{"formula": "an S vacancy with added F near the interface of amorphous SiO2 on monolayer MoS2", "case": "1.5 Å into the monolayer MoS2 from interface 1", "xc": "HSE06+D3(BJ)", "remark": "one site in one model; includes a wider rearrangement of the stack; not checked against measurements", "binding energy (positive if bound) relative to interstitial F 0.3 Å into the amorphous SiO2 (Fermi level at mid-gap of monolayer MoS2) [eV]": 1.51}